Relaxed structures from a DFT study of these cases:
- the reaction Zn(CH3COO)* + F* + CH3COOH(g) → Zn(CH3COO)2* + HF(g) at a top Zn atom (originally bonded to 5 F) on ZnF2(110)
- the reaction Zn(CH3COO)2* → Zn vacancy + Zn(CH3COO)2(g) at a top Zn atom (originally bonded to 5 F) on ZnF2(110)
- the reaction Zn* + 2 F* → Zn vacancy + ZnF2(g) at a top Zn atom (originally bonded to 5 F) on ZnF2(110)
- the reaction Zn* + 2 F* + 2 CH3COOH(g) → Zn vacancy + Zn(CH3COO)2(g) + 2 HF(g) at a top Zn atom (originally bonded to 5 F) on ZnF2(110)
- the vacancy left by removing a top Zn atom (originally bonded to 5 F) and 2 F on ZnF2(110)
- the etch reaction ZnF2(s) + 2 CH3COOH(g) → Zn(CH3COO)2(g) + 2 HF(g) of bulk ZnF2 (P42/mnm)
- a top Zn atom (originally bonded to 5 F) carrying 1 CH3COO (the surface has 1 F fewer) on ZnF2(110)
- a top Zn atom (originally bonded to 5 F) carrying 2 CH3COO (the surface has 2 F fewer) on ZnF2(110)

They can include metastable forms and reference structures, such as a clean host or a free molecule. Learned potentials proposed many of the starting structures, and made any amorphous part.

A slab (C4F94H6O4Zn48), relaxed in r2SCAN+rVV10 with the first 40 atoms held:
156
Lattice="13.2354 0 0 6.6177 12.4841 0 0 0 30" pbc="T T F"
F 0.038 0 6
F 6.654 0 6
F 6.655 3.121 6
F 13.273 3.121 6
F 6.655 6.242 6
F 13.272 6.242 6
F 6.656 9.364 6
F 13.272 9.363 6
F 4.474 1.561 6.997
F 11.092 1.561 6.997
F 4.474 4.682 6.997
F 11.091 4.682 6.997
F 4.474 7.803 6.997
F 11.091 7.803 6.997
F 11.091 10.924 6.997
F 17.709 10.924 6.997
Zn 6.56 1.561 7.133
Zn 13.178 1.561 7.133
Zn 6.56 4.682 7.133
Zn 13.178 4.682 7.133
Zn 6.56 7.803 7.133
Zn 13.178 7.803 7.133
Zn 6.56 10.924 7.133
Zn 13.178 10.924 7.133
F 2.024 1.561 7.246
F 8.642 1.561 7.245
F 8.642 4.682 7.246
F 15.259 4.682 7.246
F 8.642 7.803 7.246
F 15.259 7.803 7.245
F 8.642 10.924 7.246
F 15.259 10.924 7.246
Zn 3.267 0 7.312
Zn 9.885 0 7.311
Zn 3.267 3.121 7.311
Zn 9.884 3.121 7.311
Zn 9.884 6.242 7.312
Zn 16.502 6.242 7.311
Zn 9.884 9.363 7.312
Zn 16.502 9.363 7.311
F 6.453 3.126 8.558
F 13.073 3.126 8.553
F 6.457 6.246 8.56
F 13.077 6.244 8.55
F 6.46 9.36 8.563
F 13.075 9.36 8.55
F 13.063 12.481 8.556
F 19.685 12.481 8.558
F 3.424 3.128 9.259
F 10.043 3.152 9.262
F 3.418 6.24 9.263
F 10.032 6.259 9.293
F 10.026 9.34 9.288
F 16.655 9.362 9.262
F 10.038 12.461 9.259
F 16.668 12.481 9.257
F 1.323 1.556 10.39
F 7.936 1.552 10.392
F 7.942 4.685 10.429
F 14.566 4.683 10.418
F 14.567 7.802 10.423
F 7.936 10.924 10.441
F 14.567 10.936 10.397
Zn 3.313 1.559 10.524
Zn 9.925 1.564 10.521
Zn 13.244 3.116 10.543
Zn 13.248 6.24 10.532
F 7.952 7.8 10.456
Zn 16.557 7.802 10.547
Zn 13.248 9.375 10.53
Zn 0 0.001 10.556
Zn 6.615 0.002 10.557
Zn 6.633 3.121 10.556
Zn 3.322 4.681 10.555
Zn 9.934 4.708 10.606
Zn 6.636 6.241 10.556
Zn 6.633 9.358 10.56
Zn 9.925 10.903 10.58
Zn 16.552 10.924 10.552
F 5.302 1.567 10.685
F 11.914 1.569 10.683
F 5.306 4.684 10.697
F 11.932 4.688 10.699
F 5.306 7.796 10.693
Zn 9.942 7.798 10.656
F 11.941 7.801 10.699
F 11.921 10.92 10.694
F 18.538 10.914 10.695
F 3.199 0.03 11.817
F 9.823 -0.001 11.84
F 3.19 3.119 11.837
F 9.751 3.086 11.811
F 16.444 6.246 11.847
F 16.436 9.36 11.843
F 9.786 6.232 11.943
F 9.803 9.385 11.917
F 13.489 3.08 12.539
F 13.508 9.422 12.519
F 0.148 0.017 12.554
F 6.828 0.021 12.559
F 6.798 3.113 12.562
F 6.804 6.233 12.569
F 13.506 6.228 12.553
F 6.787 9.327 12.569
F 11.307 7.828 13.517
F 11.277 4.526 13.552
Zn 3.341 0.051 13.766
Zn 3.323 3.139 13.784
Zn 9.944 3.081 13.757
F 4.585 4.656 13.822
Zn 3.387 6.239 13.791
Zn 13.315 7.834 13.818
Zn 16.597 9.358 13.786
F 17.852 10.912 13.844
F 11.29 11.056 13.766
Zn 16.607 12.465 13.786
F 11.223 1.542 13.858
F 4.597 1.591 13.863
Zn 13.278 4.648 13.885
Zn 10.114 6.189 13.942
F 4.595 7.814 13.853
Zn 10.147 9.435 13.885
Zn 6.679 1.558 13.992
Zn 13.289 1.553 13.996
Zn 6.705 4.663 13.975
Zn 6.702 7.767 13.964
Zn 6.715 10.917 13.963
Zn 13.325 10.949 13.984
F 8.761 11.007 14
F 8.769 1.519 14.135
F 15.371 7.786 14.138
F 2.135 1.601 14.161
F 8.785 4.624 14.153
F 15.358 4.724 14.156
F 15.401 10.902 14.169
O 8.75 7.68 14.507
F 6.623 0.003 15.146
F 6.586 3.117 15.132
F 13.18 3.149 15.111
F 6.386 6.204 15.109
F 13.133 9.326 15.06
F 6.567 9.351 15.117
F 19.813 12.471 15.124
O 13.041 6.255 15.152
C 9.016 8.133 15.724
O 10.9 6.156 15.796
O 9.822 9.072 15.828
C 12.104 6.388 16.034
H 8.245 6.457 16.782
C 8.351 7.531 16.904
H 7.346 7.955 16.962
H 12.827 7.93 17.247
C 12.515 6.89 17.377
H 13.379 6.33 17.735
H 8.903 7.787 17.804
H 11.694 6.839 18.085

A slab (C4F94H6O4Zn48), relaxed in r2SCAN+rVV10 with the first 40 atoms held:
156
Lattice="13.2354 0 0 6.6177 12.4841 0 0 0 30" pbc="T T F"
F 0.038 0 6
F 6.654 0 6
F 6.655 3.121 6
F 13.273 3.121 6
F 6.655 6.242 6
F 13.272 6.242 6
F 6.656 9.364 6
F 13.272 9.363 6
F 4.474 1.561 6.997
F 11.092 1.561 6.997
F 4.474 4.682 6.997
F 11.091 4.682 6.997
F 4.474 7.803 6.997
F 11.091 7.803 6.997
F 11.091 10.924 6.997
F 17.709 10.924 6.997
Zn 6.56 1.561 7.133
Zn 13.178 1.561 7.133
Zn 6.56 4.682 7.133
Zn 13.178 4.682 7.133
Zn 6.56 7.803 7.133
Zn 13.178 7.803 7.133
Zn 6.56 10.924 7.133
Zn 13.178 10.924 7.133
F 2.024 1.561 7.246
F 8.642 1.561 7.245
F 8.642 4.682 7.246
F 15.259 4.682 7.246
F 8.642 7.803 7.246
F 15.259 7.803 7.245
F 8.642 10.924 7.246
F 15.259 10.924 7.246
Zn 3.267 0 7.312
Zn 9.885 0 7.311
Zn 3.267 3.121 7.311
Zn 9.884 3.121 7.311
Zn 9.884 6.242 7.312
Zn 16.502 6.242 7.311
Zn 9.884 9.363 7.312
Zn 16.502 9.363 7.311
F 6.499 0 8.559
F 6.491 3.13 8.558
F 13.11 3.124 8.557
F 6.488 6.245 8.558
F 13.107 6.245 8.559
F 6.487 9.356 8.556
F 13.105 9.363 8.562
F 19.736 12.478 8.558
F 3.331 3.129 9.263
F 9.934 3.155 9.265
F 3.333 6.242 9.267
F 9.914 6.259 9.298
F 9.928 9.338 9.29
F 16.567 9.361 9.267
F 9.948 12.463 9.262
F 16.556 12.478 9.261
F 1.29 1.573 10.525
Zn 3.279 1.561 10.533
F 7.911 1.569 10.525
Zn 9.903 1.561 10.524
F 14.52 4.689 10.547
Zn 6.562 6.24 10.549
F 14.518 7.796 10.543
Zn 6.565 9.375 10.543
F 14.524 10.908 10.541
Zn 6.588 0.001 10.566
Zn 13.207 0.003 10.568
F 5.264 1.55 10.567
F 11.89 1.551 10.564
Zn 6.571 3.115 10.556
Zn 13.185 3.122 10.564
Zn 3.268 4.683 10.563
F 5.256 4.679 10.584
F 7.896 4.691 10.591
Zn 9.892 4.708 10.617
F 11.884 4.682 10.585
Zn 13.176 6.243 10.565
F 5.255 7.805 10.592
F 7.889 7.798 10.599
F 11.874 7.803 10.6
Zn 16.502 7.802 10.555
Zn 13.18 9.358 10.569
F 7.908 10.917 10.55
Zn 9.904 10.908 10.582
F 11.892 10.931 10.604
Zn 16.509 10.923 10.562
F 18.491 10.941 10.569
Zn 9.882 7.797 10.665
F 3.258 0.032 11.83
F 9.967 3.079 11.822
F 9.879 -0.001 11.853
F 3.289 3.121 11.854
F 16.508 6.247 11.863
F 9.954 9.393 11.919
F 16.514 9.359 11.861
F 9.99 6.232 11.956
F 6.459 9.433 12.543
F 6.628 0.011 12.571
F 13.173 0.026 12.577
F 6.484 3.069 12.559
F 13.188 3.122 12.576
F 6.429 6.226 12.578
F 13.157 6.239 12.586
F 13.185 9.32 12.584
F 8.598 4.524 13.625
F 8.568 7.836 13.567
Zn 3.305 0.05 13.784
Zn 3.312 3.139 13.805
Zn 9.936 3.082 13.775
Zn 16.481 6.241 13.813
Zn 6.568 7.836 13.841
Zn 16.505 9.358 13.81
Zn 16.502 12.466 13.804
Zn 6.603 4.65 13.916
F 15.297 4.656 13.948
Zn 9.742 9.438 13.901
F 11.134 11 13.906
F 8.6 11.063 13.905
F 8.673 1.545 14.025
F 11.134 1.517 14.02
F 2.06 1.59 14.011
Zn 6.607 1.556 14.024
Zn 13.218 1.555 14.013
Zn 13.179 4.661 13.999
Zn 9.751 6.192 13.973
Zn 13.179 7.766 13.991
F 15.287 7.814 13.98
Zn 6.566 10.948 14.016
Zn 13.175 10.92 13.982
F 15.269 10.916 13.986
F 4.529 1.601 14.058
F 11.099 4.633 14.113
F 4.53 4.728 14.101
F 4.516 7.785 14.081
F 17.728 10.9 14.082
O 11.122 7.678 14.52
F 6.631 3.153 15.146
F 13.446 6.2 15.142
F 6.69 9.322 15.1
F 13.259 9.356 15.14
F 13.173 0.004 15.176
F 13.218 3.112 15.158
O 6.825 6.259 15.189
F 13.213 12.473 15.151
C 10.869 8.138 15.738
O 8.968 6.171 15.831
O 10.086 9.095 15.843
C 7.762 6.397 16.07
H 11.593 6.444 16.803
C 11.518 7.521 16.92
H 12.534 7.917 16.979
H 7.065 7.953 17.277
C 7.353 6.905 17.411
H 6.475 6.366 17.765
H 10.97 7.796 17.817
H 8.169 6.839 18.124

A slab (C4F94H6O4Zn48), relaxed in r2SCAN+rVV10 with the first 40 atoms held:
156
Lattice="13.2354 0 0 6.6177 12.4841 0 0 0 30" pbc="T T F"
F 0.038 0 6
F 6.654 0 6
F 6.655 3.121 6
F 13.273 3.121 6
F 6.655 6.242 6
F 13.272 6.242 6
F 6.656 9.364 6
F 13.272 9.363 6
F 4.474 1.561 6.997
F 11.092 1.561 6.997
F 4.474 4.682 6.997
F 11.091 4.682 6.997
F 4.474 7.803 6.997
F 11.091 7.803 6.997
F 11.091 10.924 6.997
F 17.709 10.924 6.997
Zn 6.56 1.561 7.133
Zn 13.178 1.561 7.133
Zn 6.56 4.682 7.133
Zn 13.178 4.682 7.133
Zn 6.56 7.803 7.133
Zn 13.178 7.803 7.133
Zn 6.56 10.924 7.133
Zn 13.178 10.924 7.133
F 2.024 1.561 7.246
F 8.642 1.561 7.245
F 8.642 4.682 7.246
F 15.259 4.682 7.246
F 8.642 7.803 7.246
F 15.259 7.803 7.245
F 8.642 10.924 7.246
F 15.259 10.924 7.246
Zn 3.267 0 7.312
Zn 9.885 0 7.311
Zn 3.267 3.121 7.311
Zn 9.884 3.121 7.311
Zn 9.884 6.242 7.312
Zn 16.502 6.242 7.311
Zn 9.884 9.363 7.312
Zn 16.502 9.363 7.311
F 6.501 0.007 8.558
F 13.117 0.001 8.559
F 6.487 3.129 8.556
F 13.105 3.122 8.562
F 6.489 6.24 8.558
F 13.107 6.24 8.559
F 6.49 9.355 8.557
F 13.11 9.361 8.556
F 3.317 0.006 9.261
F 9.944 0.022 9.262
F 3.328 3.124 9.267
F 9.925 3.147 9.29
F 3.329 6.244 9.267
F 9.911 6.226 9.298
F 9.931 9.33 9.265
F 16.563 9.356 9.263
F 1.287 1.577 10.542
Zn 6.563 3.11 10.544
F 14.516 4.689 10.545
Zn 6.56 6.244 10.549
F 14.518 7.797 10.548
F 7.909 10.916 10.526
Zn 9.901 10.923 10.525
F 14.523 10.912 10.526
Zn 16.511 10.924 10.533
Zn 13.203 0 10.566
F 5.253 1.545 10.565
Zn 3.271 1.562 10.562
F 7.906 1.568 10.552
Zn 9.902 1.578 10.583
F 11.889 1.554 10.601
Zn 13.177 3.127 10.569
Zn 3.265 4.683 10.556
F 5.253 4.681 10.588
F 7.887 4.686 10.6
F 11.872 4.683 10.598
Zn 13.174 6.242 10.565
F 5.254 7.806 10.582
F 7.894 7.794 10.592
Zn 9.89 7.776 10.618
F 11.882 7.803 10.583
Zn 16.501 7.802 10.563
Zn 6.568 9.37 10.554
Zn 13.182 9.363 10.564
F 11.887 10.934 10.561
F 18.497 10.935 10.563
Zn 13.204 12.483 10.568
Zn 9.88 4.688 10.666
F 9.966 9.405 11.822
F 16.493 12.454 11.83
F 3.262 0.002 11.853
F 3.28 3.126 11.862
F 9.954 3.092 11.92
F 16.507 6.239 11.863
F 16.524 9.364 11.853
F 9.987 6.252 11.956
F 6.453 3.053 12.545
F 13.179 3.164 12.583
F 13.152 6.245 12.586
F 6.425 6.258 12.577
F 6.477 9.418 12.557
F 13.182 9.363 12.576
F 6.621 12.473 12.571
F 13.166 12.46 12.576
F 8.565 4.647 13.568
F 8.593 7.961 13.623
Zn 3.263 0.019 13.805
Zn 3.269 3.127 13.811
Zn 6.567 4.65 13.849
Zn 16.476 6.244 13.813
Zn 16.543 9.346 13.805
Zn 9.932 9.402 13.776
Zn 16.535 12.435 13.784
F 8.595 1.422 13.902
F 11.13 1.483 13.908
Zn 9.74 3.046 13.902
Zn 6.596 7.837 13.908
F 15.293 7.83 13.944
Zn 6.562 1.538 14.017
F 2.03 1.571 13.979
Zn 13.172 1.565 13.982
Zn 13.176 4.72 13.992
F 15.283 4.67 13.975
Zn 9.746 6.291 13.974
Zn 13.174 7.824 14
Zn 6.602 10.929 14.024
F 8.669 10.94 14.02
Zn 13.213 10.93 14.013
F 15.29 10.894 14.005
F 11.13 10.967 14.022
F 4.488 1.584 14.087
F 4.513 4.702 14.084
F 4.526 7.758 14.099
F 11.094 7.851 14.112
F 17.759 10.884 14.063
O 11.119 4.808 14.519
F 13.256 3.13 15.141
F 6.688 3.163 15.103
F 13.446 6.285 15.143
F 6.629 9.331 15.143
F 13.213 0.012 15.151
O 6.823 6.232 15.188
F 13.215 9.373 15.158
F 13.172 12.48 15.174
C 10.866 4.349 15.738
O 10.085 3.391 15.843
O 8.965 6.322 15.831
C 7.757 6.121 16.076
H 11.601 6.043 16.796
C 11.512 4.968 16.921
H 12.523 4.561 16.991
H 7.067 4.622 17.36
C 7.34 5.679 17.439
H 10.955 4.706 17.816
H 6.453 6.225 17.756
H 8.15 5.793 18.153

A slab (C4F94H6O4Zn48), relaxed in r2SCAN+rVV10 with the first 40 atoms held:
156
Lattice="13.2354 0 0 6.6177 12.4841 0 0 0 30" pbc="T T F"
F 0.038 0 6
F 6.654 0 6
F 6.655 3.121 6
F 13.273 3.121 6
F 6.655 6.242 6
F 13.272 6.242 6
F 6.656 9.364 6
F 13.272 9.363 6
F 4.474 1.561 6.997
F 11.092 1.561 6.997
F 4.474 4.682 6.997
F 11.091 4.682 6.997
F 4.474 7.803 6.997
F 11.091 7.803 6.997
F 11.091 10.924 6.997
F 17.709 10.924 6.997
Zn 6.56 1.561 7.133
Zn 13.178 1.561 7.133
Zn 6.56 4.682 7.133
Zn 13.178 4.682 7.133
Zn 6.56 7.803 7.133
Zn 13.178 7.803 7.133
Zn 6.56 10.924 7.133
Zn 13.178 10.924 7.133
F 2.024 1.561 7.246
F 8.642 1.561 7.245
F 8.642 4.682 7.246
F 15.259 4.682 7.246
F 8.642 7.803 7.246
F 15.259 7.803 7.245
F 8.642 10.924 7.246
F 15.259 10.924 7.246
Zn 3.267 0 7.312
Zn 9.885 0 7.311
Zn 3.267 3.121 7.311
Zn 9.884 3.121 7.311
Zn 9.884 6.242 7.312
Zn 16.502 6.242 7.311
Zn 9.884 9.363 7.312
Zn 16.502 9.363 7.311
F 13.084 6.244 8.548
F 6.457 6.265 8.544
F 13.076 9.366 8.548
F 19.682 12.466 8.538
F 6.455 0.004 8.554
F 6.461 3.119 8.555
F 13.071 3.12 8.551
F 6.455 9.358 8.561
F 10.052 0.023 9.263
F 3.418 3.116 9.257
F 10.015 3.138 9.283
F 3.442 6.255 9.264
F 9.974 6.271 9.303
F 9.965 9.326 9.292
F 16.706 9.359 9.26
F 10.002 12.451 9.265
F 1.325 1.583 10.367
F 7.939 4.647 10.407
F 14.574 4.687 10.396
F 14.582 7.814 10.398
F 14.571 10.924 10.381
Zn 13.236 0.037 10.493
F 7.942 1.549 10.453
Zn 3.311 1.554 10.537
Zn 3.311 4.678 10.549
Zn 6.635 6.203 10.494
Zn 13.243 6.253 10.536
Zn 6.607 9.369 10.542
Zn 13.238 9.365 10.542
F 7.901 10.913 10.504
Zn 16.55 10.932 10.519
Zn 13.235 12.471 10.548
Zn 9.924 1.586 10.597
Zn 6.62 3.103 10.565
Zn 13.239 3.141 10.553
F 5.292 4.66 10.624
Zn 9.932 4.692 10.627
F 7.9 7.822 10.573
F 11.923 7.805 10.649
Zn 16.557 7.802 10.556
Zn 9.922 10.895 10.582
F 5.296 1.55 10.673
F 11.915 1.582 10.656
F 11.925 4.697 10.668
Zn 9.929 7.795 10.712
F 11.914 10.916 10.662
F 18.554 10.925 10.731
F 5.324 7.806 10.759
F 3.164 0.02 11.828
F 3.211 3.12 11.843
F 16.473 9.376 11.833
F 16.485 12.445 11.836
F 9.838 3.111 11.921
F 9.723 6.197 11.934
F 16.494 6.244 11.856
F 9.793 9.417 11.913
F 0.196 0.145 12.477
F 13.444 3.126 12.549
F 6.714 6.046 12.482
F 13.533 6.243 12.505
F 13.504 9.403 12.519
F 13.395 12.456 12.539
F 6.751 3.119 12.578
F 6.623 9.412 12.734
F 11.297 7.826 13.408
F 11.263 4.736 13.621
Zn 6.644 7.633 13.655
Zn 6.683 11.11 13.726
F 11.284 1.422 13.801
F 4.594 1.552 13.833
Zn 3.37 3.115 13.792
Zn 3.333 6.232 13.808
F 8.57 7.841 13.812
Zn 16.544 9.359 13.774
F 11.206 10.994 13.796
Zn 9.945 12.481 13.779
Zn 16.568 12.45 13.792
Zn 10.162 3.076 13.896
F 4.593 4.694 13.897
Zn 13.272 4.724 13.947
Zn 13.257 7.812 13.88
F 4.628 7.854 13.878
Zn 6.698 1.533 13.955
F 8.752 1.501 13.985
Zn 13.318 1.622 14.014
Zn 6.679 4.639 14.031
Zn 10.019 6.317 13.966
Zn 10.014 9.329 13.951
F 8.664 10.95 14.037
Zn 13.256 10.921 13.974
F 17.885 10.866 13.976
F 15.38 4.656 14.136
F 15.404 7.786 14.128
F 15.391 10.908 14.14
F 2.145 1.571 14.17
O 8.691 4.716 14.532
F 13.109 3.173 15.112
F 6.427 6.337 15.055
F 13.234 6.29 15.073
F 13.202 9.338 15.074
F 6.617 12.453 15.076
F 13.225 12.476 15.119
F 6.483 3.065 15.154
C 8.984 4.279 15.751
O 10.345 6.764 15.837
O 10.238 9.014 15.843
O 9.843 3.391 15.851
C 10.501 7.897 16.377
H 7.947 5.838 16.768
C 8.278 4.818 16.938
H 7.397 4.191 17.099
H 12.161 8.035 17.635
H 8.928 4.739 17.805
C 11.08 7.923 17.758
H 10.892 6.989 18.281
H 10.714 8.78 18.317
